[r²SCAN+rVV10] Re2SCl8 [C2/m, No. 12]: mean Bader basin volume (Re) = 12.9 Å³, mean Bader basin volume (S) = 24.8 Å³, mean Bader basin volume (Cl) = 28.6 Å³